Calculated properties

InSe, 2D sheet, uniaxial Δa/a_0 = +0.8%, with a the shortest lattice vector by r2SCAN => EA 4.31 eV
AlSe, 2D sheet, biaxially strained in plane by +1% by HSE06@PBE => EA 3.58 eV
Sn₅CdO₆, 2D sheet, biaxially strained in plane by -1.6% by PBEsol (remark: doubtful) => EA 3.39 eV
Sn₂HfS₆, 2D sheet, biaxially strained in plane by +4.8% by SCAN => EA 5.83 eV
ZnI₂, 2D sheet by HSE06@PBE => EA 3.70 eV
SnGeS₄, 2D sheet by r2SCAN => EA 5.54 eV
MoWO₆, 2D sheet, biaxially strained in plane by +2% by PBE0@PBE (remark: doubtful) => EA 6.46 eV
Ge₂SeTe, 2D sheet by r2SCAN (remark: doubtful) => EA 3.43 eV
InSiTe₃, 2D sheet, biaxially strained in plane by +1.5% by HSEsol => EA 4.44 eV
PtSn₂S₆, 2D sheet by r2SCAN => EA 4.90 eV
TiSn3Se8, sheet by MS0 => EA 5.71 eV
SnGeSb₄Se₈, 2D sheet by vdW-DF3-opt2 (remark: doubtful) => EA 5.68 eV